With HSE06, we obtain for the (100) surface of yttrium tin sulfide (Y5SnS4) [No. 87] (film thickness 13.3 Å) (remark: doubtful: it includes the strain energy of another functional's geometry) a surface energy of 0.8 J m-2.
Calculations on As substituting for P in KNa2Au3P2 [R-3m] (1 in 16) with r2SCANh yield a computed largest spacing between adjacent energy levels near the Fermi level of 0.990 eV and a computed gap between the highest occupied and lowest unoccupied levels of 0.990 eV.
With SevenNet-l3i5 (machine-learned potential), we obtain for intermetallic CaCoGa4 [No. 51] an enthalpy of formation of -0.4 eV/atom.
With WC, we obtain for the (100) surface of cesium rhodium oxide (Cs4RhO4) [No. 87] (film thickness 17.2 Å) (remark: not the ground state; doubtful: it includes the strain energy of another functional's geometry) a surface energy of 0.4 J m-2.
Calculations on a film with its surfaces parallel to the (100) planes of intermetallic HfNbAg (approximately 8 Å thick, with Li on the outermost Ag sites) with HSE06 yield a mean density of states in a window of roughly ±0.2 eV centred on EF of 0.619 states/eV per atom.
Calculations on the (11-20) surface of Ga3Al2P4Sb [No. 160] (film thickness 7.9 Å) with HSE06 yield an average nearest-neighbor distance of 2.367 Å, a geometric slab thickness excluding atomic radii of 7.309 Å and a separation of the closest pair of atoms of 2.315 Å.
With LDA, we obtain for the (001) surface of intermetallic ScRu4Sn6 [No. 121] (film thickness 4.9 Å) a computed band gap of 0.0 eV.
Calculations on intermetallic Zr3Pt2NiAl3 [No. 189] with MACE-MPA-0 (machine-learned potential) yield a K0 of 140 GPa.
Calculations on intermetallic LaIn6 [No. 125] with MACE-MPA-0 (machine-learned potential) yield an elastic stiffness c44 of 10.92 GPa, an isotropic Poisson ratio (VRH) of 0.379, a polycrystalline longitudinal sound velocity of 2.983 km s⁻¹, a polycrystalline transverse sound velocity of 1.318 km s⁻¹ and a Debye characteristic temperature from elastic data of 146.0 K.
With r²SCAN, we obtain for SnSi2Se6 [No. 15] a computed band gap of 1.5 eV.
Calculations on a freestanding sheet of VTeI [No. 11] (1-layer slab) with LDA yield an ionisation energy of 4.9 eV.
Calculations on a neutral missing Nb atom (v_Nb) (next to 1 Pd and 7 Ta) in intermetallic Ta5Nb6Pd [No. 71] (24-atom supercell) with HSE06 yield a mean density of states in a window of roughly ±0.4 eV centred on EF of 0.884 states/eV per atom.
Calculations on a neutral Cu self-interstitial (Cu_i) in copper oxide (Cu2O3) [No. 65] (supercell size: 30 atoms, chemical potential limit: Cu-rich) with r²SCAN yield a formation energy of 0.2 eV.
Calculations on the (11-20) surface of InAl3P2Sb2 [No. 156] (film thickness 6.3 Å) with SevenNet-l3i5 (machine-learned potential) yield a surface energy of 0.5 J m-2.
Calculations on the (100) surface of Ga5P3Sb2 [Imm2] (8.1 Å film) with HSE06 yield an ionisation energy of 5.4 eV.
With MACE-MPA-0 (machine-learned potential), we obtain for Sc6As2PSb3 [No. 12] a mean atomic volume of 23 Å3/atom.
With r²SCAN, we obtain for intermetallic NiAuSn4 [No. 123] a lattice parameter along the a axis of 4.516 Å, a cell length c of 6.668 Å, a volumetric mass density of 8.918 g/cm^3, an average nearest-neighbor distance of 2.762 Å and an average distance from Ni to its 8 nearest neighbors of 2.739 Å.
Calculations on indium tin telluride (InSn2Te4) [No. 122] with PET-OMat-S (machine-learned potential) yield a K0 of 24 GPa.
Calculations on the (110) surface of intermetallic MgMnRhPt [No. 216] (film thickness 4.3 Å) with LDA yield a vacuum work function of 4.5 eV.
Calculations on S substituting for O (next to 2 Al and 1 V) in AlVO4 [Pnc2] (1 in 16) with DD-RSH-CAM yield a computed largest spacing between adjacent energy levels near the Fermi level of 3.405 eV and a computed gap between the highest occupied and lowest unoccupied levels of 3.405 eV.
Calculations on Pb2Sn6Se5S3 [No. 8] with rev-vdW-DF2 (remark: doubtful) yield a reciprocal of the direction-averaged inverse hole effective mass of 0.158 mₑ.
With PBEsol, we obtain for Na3LiPo4Se4S4 [No. 21] an average distance from Li to its 6 nearest neighbors of 2.857 Å.
Calculations on manganese aluminum boride (MnAlB) [No. 12] with PBEsol yield a computed band gap of 0.0 eV.
Calculations on intermetallic IrAl3 [No. 194] with HSE06 yield a computed band gap of 0.0 eV.